DFT results

## elementary step CCHCHCHCHC* + * → CCHCHCHCC* + H* on Ir(100)
rev-vdW-DF2 results
d(C–H) at the transition state for the bond being cleaved: 1.41 Å
abs(ν_imag) at the TS, rigid slab: 666 1/cm
net Bader charge of the adsorbate at the transition state: -0.90 e
ZPE correction to the forward barrier: -0.12 eV